{"formula": "Cd2SbAsS4Br2", "sg": "Cm", "xc": "DFT-LDA", "remark": "doubtful: the cell and its end members may not have kept one structure", "energy of mixing from CdAsS2Br and CdSbS2Br in the C2/m structure [meV/atom]": 3.168}